With PBEsol, we obtain for the (110) surface of CoNi3B2 (Fmm2) (7.3 Å film) (remark: doubtful: it includes the strain energy of another functional's geometry) a surface energy per unit area of 3.1 J/m2.

Calculations on HfZrS2Te2 (P3m1) with optB88-vdW yield a D(E) averaged from about 0.4 eV below to about 0.4 eV above EF of 0.190 states/eV per atom.

Calculations on the (111) surface of Fe (Im-3m) (12.7 Å film) with LDA (remark: doubtful) yield a D(E) averaged from about 0.2 eV below to about 0.2 eV above EF of 1.200 states/eV per atom.

With PET-OMat-S (machine-learned potential), we obtain for a neutral vacancy on the nickel sublattice in CoNiAl (P3m1) (27-atom supercell, referenced to the pure elements) an E_form of 1.7 eV.